First-principles data

crystal  space group  functional  density of states within about 0.2 eV of the Fermi energy [states/eV per atom]
Sn2CuIn  P4/mmm, tetragonal  LDA  0.409